DFT results

| Compound | Symmetry | Case | Theory | Remark | e²Qq/h of ¹¹⁵In [MHz] | Local spin population from Voronoi analysis [electrons] |
|---|---|---|---|---|---|---|
| indium gallium zinc oxide (InGaZnO$_4$) | P2/m, No. 10 | In-site vacancy (VIn), Ga and Zn ordered in rows, charge -1, spin 1, on the In site with 6 O at a mean 2.19 Å, about C2h symmetry, nucleus: In with 6 O at 2.09 to 2.26 Å, 2.23 Å from the atom with the most spin, mean of 4 alike | r²SCAN on HSE06 geometries | this charge is never the stable one | 143 | -0.006 |
| bixbyite In$_2$O$_3$ | - | Co substitutional on In (CoIn), charge +1, spin 1/2, on the In site with 6 O at a mean 2.18 Å, about S6 symmetry, nucleus: In with 6 O at 2.17 to 2.21 Å, 5.07 Å from the atom with the most spin, mean of 6 alike | PBEsol on HSE06 geometries | - | 151 | 0.000 |